Crystal, Theory, Remark, Migration barrier of the Ru self-interstitial (along [10-1-4]) [eV]
Ru self-diffusion along the (20-21)[1-210] STGB in hcp Ru, r2SCAN, this method missed its lab check; may depend on the cell's width, 2.16